First-principles data

* polar o-phase (Pca21) Hf0.5Zr0.5O2 (100) film with 6 layers of metal ions and vacuum on both sides, polar axis c, Hf and Zr in alternate planes, with 1 × (3 O replaced by 2 N) on each face per 26 Å² cell: r2SCAN+rVV10 (remark: not checked against measurements; the k-mesh can miss a band edge) electron affinity from the bulk CBM at the positive polar surface 3.43 eV, electron affinity of the P− face measured from the bulk E_C 3.68 eV
* freestanding anatase (I41/amd) TiO2 (001) slab with 5 cation layers, bare surfaces: one-shot HSE06 on r2SCAN+rVV10 orbitals and geometries (remark: not checked against measurements; one-shot gaps come out too wide in this compound; the k-mesh can miss a band edge) E_vac − E_CBM averaged over both faces 3.71 eV, calculated bandgap energy (counting any surface states) 3.8 eV
* a free-standing (001) film of 7 cation layers cut from monoclinic (P21/c) HfO2, bare: one-shot HSE06 on r2SCAN+rVV10 orbitals and geometries (remark: not checked against measurements; the k-mesh can miss a band edge) EA (bulk band edge, mean of both faces) 2.75 eV
* polar o-phase (Pca21) ZrO2 (110) film with 8 layers of metal ions and vacuum on both sides, polar axis along c, clean surfaces: one-shot HSE06 on r2SCAN+rVV10 orbitals and geometries (remark: not checked against measurements; the k-mesh can miss a band edge) EA (bulk band edge, mean of both faces) 1.24 eV
* freestanding (10-10)-oriented film of wurtzite GaN (P63mc, 3 cation layers thick), bare surfaces: one-shot HSE06 on r2SCAN+rVV10 orbitals and geometries (remark: not checked against measurements; the k-mesh can miss a band edge) EA (bulk band edge, mean of both faces) 3.51 eV